formula  symmetry  theory  remark  result
Sr2MgBi2  Cmc21  r2SCAN+rVV10  -  rms displacement along one axis at 298 K (Sr) 0.134 Å; rms displacement along one axis at 298 K (Mg) 0.125 Å; rms displacement along one axis at 298 K (Bi) 0.120 Å
C2GaTi3  #194  r2SCAN + spin-orbit coupling  The undoped crystal's own electrons and holes change the coefficient by 10 μV/K or more up to 10²¹ per cm³ at 300 K, up to 10²¹ at 600 K and up to 10²¹ at 900 K, and the second set's often at heavier doping and lower temperature too. Those values hang on the overlap, and on giving electrons and holes the same relaxation time. r2SCAN can close a real gap. HSE06 gives these bands no gap  undoped Seebeck coefficient with scattering by density of states (300 K) 14 μV/K; undoped Seebeck coefficient with scattering by density of states (600 K) 17 μV/K; undoped Seebeck coefficient with scattering by density of states (900 K) 18 μV/K